First-principles data

Calculations on a single Mo adatom on Cu(100) with Ni in a quarter of its top layer with r²SCAN+rVV10 (remark: not checked against measurements; a lower route may have been missed; functionals disagree on its spin; the added element's arrangement is assumed) yield an Ed (hopping, easiest direction) of 0.712 eV.

With one-shot HSE06 on r²SCAN+rVV10 orbitals and geometries, we obtain for a slab model of the orthorhombic Pbcn HfO2 (110) surface (free-standing, 4 cation layers) (Miller indices referred to a 4.9 × 5.7 × 5.2 Å cell, 3 H2O adsorbed per 39 Å² surface cell on each side) (remark: not checked against measurements) a formation energy relative to monoclinic P21/c bulk and gas-phase H2O at 0 K of -7.0 meV per cation and an energy of the parent bulk crystal relative to the bulk monoclinic (P21/c) phase of 65.4 meV per cation.

With transition-state theory on HSE06-D3(BJ)//r²SCAN+rVV10, we obtain for tricarbonyl(trimethylenemethane)ruthenium adsorbed on a full inhibitor layer of acetylacetone (enol) (bound by Hacac + NH2* → C5H7O2* + NH3; 3.4 per nm²), less one molecule per cell, on a-Si3N4 with 4.3 NH2/nm² and 4.3 NH/nm² (at a gas pressure of 10 Pa, in a 1.16 nm² simulation cell) (remark: not checked against measurements; one patch of a glass that a learned potential made; the slab has a lower form; with estimated vibrations) a lg θeq for molecular adsorption at 250 °C, with no reactions considered of -8.8.

Calculations on FE ZrO2(111) (Pca2_1) between (111)-oriented rhodium plates with no voltage across them (6-cation-layer monodomain film, abrupt interfaces, face-centered cubic rhodium strained to match, cubic fluorite as the polarization reference) with r²SCAN+rVV10 (remark: not checked against measurements) yield a film-center-to-bulk ratio of out-of-plane polarization of 107 %.

With binary-encounter-Bethe (BEB) theory on Hartree-Fock orbitals with an ωB97M-V threshold, we obtain for gaseous Ga(allyl)Me2 (name: (allyl)dimethylgallium) (remark: not checked against measurements) a maximum total ionisation cross section by electron impact of 16.4 Å² and an electron energy at the ionization cross section maximum of 74 eV.

Calculations on adsorbed Cl atom on CO-precovered Ir(111), CO precoverage 7.8 × 10¹⁴ cm⁻² (slab area 1.03 × 10⁻¹⁴ cm² per cell) with optB88-vdW//rev-vdW-DF2 (remark: the same calculation in rev-vdW-DF2 missed its lab check on clean surfaces; the layer rearranges into a higher form than its reference, and a lower one may exist) yield an E_ads (negative if bound) of -2.81 eV and a change in adsorption energy relative to the clean surface (positive = weaker binding) of 0.31 eV.

With HSE06, we obtain for Al on Si's site next to a vacancy of Si in diamond cubic Si (Fd-3m) (charge 0, spin 1/2, about C2h symmetry, nucleus: Si with 4 Si at 2.35 to 2.36 Å, 3.96 Å from the atom with the most spin, mean of 4 alike) (remark: sensitive to the k-mesh; the isotropic part lacks core polarization) a ²⁹Si isotropic hyperfine coupling constant of -8.11 MHz and a ²⁹Si anisotropic hyperfine parameter b (with A∥ = a + 2b) of -3.01 MHz.

With RPBE//rev-vdW-DF2, we obtain for Al(CH3)2Br(ads) → Al(CH3)2(ads) + Br(ads) on Al-terminated Al3Ti(110) (remark: only an estimate, as no saddle converged; the top lies below the separated reactants or products) an ETS relative to the gas-phase reactant of -0.37 eV.